Computed values

zincblende Si0.5Ge0.5 (F-43m), Vac_Ge, an ordered alloy, charge -3, spin 1/2, about C2v symmetry, nucleus: Ge with 4 Si at 2.41 to 2.46 Å, 4.35 Å from the atom with the most spin, mean of 4 alike; PBEsol on HSE06 geometries (remark: a lower, rearranged state exists; the state is in doubt); net spin on the atom (in its Voronoi cell): 0.012 electrons
a-Ta2O5 with a surface OH coverage of 4.7 per nm², reaction Si(nPr)(OMe)3 → Si(nPr)(OMe)2* + OMe* (Si(nPr)(OMe)3 = trimethoxy(propyl)silane), 1.27 nm² supercell; r2SCAN+rVV10 (remark: one patch of a glass that a learned potential made; the slab has a lower form); Si-O distance at the transition state (a bond that the reaction forms): 1.79 Å; O-Ta distance at the transition state (a bond that the reaction forms): 2.04 Å; Si-O distance at the transition state (a bond that the reaction breaks): 1.99 Å; lower bound on the transition state's imaginary frequency: 35 cm-1
bond-breaking step that turns adsorbed CH3O into adsorbed HCHO plus hydrogen adatom on Al/Co-terminated CoAl(110); r2SCAN+rVV10//rev-vdW-DF2 (remark: not checked against measurements; the slab's lower magnetic state isn't used); reaction energy (each species adsorbed separately): -0.27 eV
a-WO3 surface (4.1 OH nm⁻²) representing the native oxide of tungsten, reaction Si(nPr)(OMe)3 → Si(nPr)(OMe)2* + OMe* (Si(nPr)(OMe)3 = trimethoxy(propyl)silane), 1.46 nm² supercell; HSE06-D3(BJ)//r2SCAN+rVV10 (remark: not checked against measurements; one patch of a glass that a learned potential made); reaction energy (from the separated reactants to the adsorbed products): -1.36 eV
an O vacancy in a stack of amorphous SiO2 between Pt(111) electrodes, 3.8 Å from the electrode's outer plane at interface 1, in the amorphous SiO2, at a site bonded to 2 Si, 9.9×10¹³ per cm²; HSE06 (remark: one site in one model; run without spin); number of Bader electrons that the electrode gains from the defect: 0.00; shortest distance across the vacancy, Si-Si: 2.40 Å
clean (0001) surface of ruthenium, reaction Hf(OtBu)4 → C16H35HfO4* + H* (by C-H scission; Hf(OtBu)4 = tetrakis(tert-butoxo)hafnium) at a full inhibitor layer of butanal (bound by butanal → C4H7O* + ½ H2; 3.8 per nm²), less one molecule per cell,, surface cell area 1.57 nm², p = 10 Pa; transition-state theory on r2SCAN+rVV10 (remark: not checked against measurements; with estimated vibrations); Arrhenius activation energy of the reaction from the adsorbed state (250 °C): 0.71 eV; log10 of the prefactor of the reaction from the adsorbed state in s⁻¹ (250 °C): 11.4; log10 of the rate constant of the reaction from the adsorbed state in s⁻¹ (250 °C): 4.5; log10 of the reverse rate constant in s⁻¹ (250 °C): 5.8; log10 of the reaction probability per collision (250 °C): -5.2
otherwise H-covered 4H-SiC(000-1), reaction SiCl3CH3(g) → SiCl2CH3* + Cl* (dissociative adsorption) at two neighbouring top atoms (bare C and bare C), 0.98 nm² cell; rev-vdW-DF2//r2SCAN+rVV10 (remark: not checked against measurements); adsorption energy before reaction (negative if bound): -0.43 eV; reaction energy (from the separated reactants to the product): -2.60 eV
gaseous NbCl4⁻, triplet, anion of: niobium tetrachloride; ωB97X-D3(BJ); Hirshfeld charge on the Nb atom: 0.45 e; Hirshfeld charge on each Cl atom: -0.36 e; Hirshfeld spin population on the Nb atom: 1.62; Hirshfeld spin population on each Cl atom: 0.09
dissociation of adsorbed Si2H6 into adsorbed SiH3SiH2 and H on Cl-precovered Rh(111) (4.0 Cl atoms per nm²), surface cell area 1.01 nm²; rev-vdW-DF2 (remark: this method missed its lab check on clean surfaces' barriers; it may split as it lands; the saddle is mainly another motion than the bond's breaking); activation barrier from the adsorbed reactant: 0.01 eV
ZnInGaO4 (indium gallium zinc oxide) (R3m), Fe_Zn, ordered model, q = +2, spin moment 4 μ_B; r²SCAN; displacement of Fe from the lattice site: 0.17 Å
dried non-crystalline SiO2 with strained, surface-exposed Si and free OH at an areal density of 1.4 nm⁻², surface Si atom (bonded to 4 O, and to N of the adsorbate; 1.4 Å below the adsorbate-free surface's top heavy atom) beside intact adsorbed Hf(NEtMe)4, θ = 0.69 nm⁻²; r2SCAN on r2SCAN+rVV10 geometries (remark: one small patch, and a learned potential made the glass; the surface is metastable, as it has a lower form; at best metastable, as a reacted form is lower); Bader charge of Si (ground state): 3.19 e; Bader charge of Si (with the core hole, counting its charge): 3.20 e
amorphous In-Ga oxide (In:Ga = 2:1), O atom (bonded to 1 In and 2 Ga; to 2 In and 2 Ga without the defect; 3.35 Å from the defect) at an O vacancy holding one H (charge -1; as H on metal; the missing O was bonded to 3 In and 1 Ga; nearest metals In at 1.7 Å, Ga at 2.2 Å, In at 2.2 Å, Ga at 2.5 Å and Ga at 3.5 Å); HSE06 on r2SCAN geometries (remark: such values missed their lab check; a learned potential made the glass; metals trap two of the electrons, and in HSE06 such forms are almost never as stable as charge +1); quadrupole coupling C_Q of ¹⁷O: 5.13 MHz
SiF4 on the hydroxylated (-111) facet of monoclinic-phase HfO2 bearing both terminal (2.3 nm⁻²) and bridging (2.3 nm⁻²) OH, non-dissociative adsorption, θ = 0.76 nm⁻²; r2SCAN+rVV10 (remark: not checked against measurements); adsorption energy (negative if bound): -2.29 eV
InF3(01-12), reaction In(Me2amd)3* → In vacancy + In(Me2amd)3(g) (Me2amd = N,N'-dimethylacetamidinate) at a top In atom (originally bonded to 6 F), 1.17 nm² surface cell; RPBE//r2SCAN+rVV10 (remark: not checked against measurements; a state may be metastable; crowded by its periodic images); desorption energy of the etch product: 0.42 eV
bare β-Ga2O3 (010) surface, C atom (in C5H7O2; bonded to H and 2 C) of reacted acetylacetone (enol) (split into C5H7O2 (on Ga) and H (on O)), θ = 0.73 nm⁻²; r2SCAN ΔSCF on r2SCAN+rVV10 geometries (remark: not checked against measurements; the surface is metastable, as it has a lower form; other products may be lower); core-level C 1s binding-energy shift (relative to C bonded to H and 2 C in gaseous Hacac): 0.49 eV; initial-state part of the C 1s shift (relative to C bonded to H and 2 C in gaseous Hacac): 1.56 eV; final-state (screening) part of the C 1s shift (relative to C bonded to H and 2 C in gaseous Hacac): -1.07 eV
reaction Al(N(CH3)2)(C2H5)* → Al(N(CH3)2)* + C2H5* on Al-terminated γ-TiAl(110); optB88-vdW//rev-vdW-DF2 (remark: this method puts whole depositions too far uphill); reaction energy (each species adsorbed separately): 0.82 eV